Calculated properties

| compound | symmetry | functional | result |
|---|---|---|---|
| intermetallic Pt3Co2Ni | Cmmm | EAM (force field) | V/N 12.8 Å³/atom |
| Hf2GeO6 | P-3m1 | PBEsol | V/N 10.1 Å³/atom |
| Mg5STe4 | R3m | MACE-MPA-0 (machine-learned potential) | heat of formation -0.97 eV per atom |
| L10 FePd | - | r²SCAN | V/N 13.7 Å³/atom |
| Ag2SeP | R-3m | MACE-MPA-0 (machine-learned potential) | V/N 19.3 Å³/atom |
| Ge3C5 | P-43m | GFN1-xTB (tight binding) | calculated energy gap 2.38 eV |
| K2SrH2Br2 | P4/mmm | r²SCAN+D3(BJ) | calculated energy gap 3.40 eV |
| scandium gallium oxide ScGa3O6 | Cm | PBE | V/N 11.1 Å³/atom |